DFT results

With DFT (r2SCAN), we obtain for Mo4Sc3(10-14) (#166) a vacuum work function of 3.24 eV.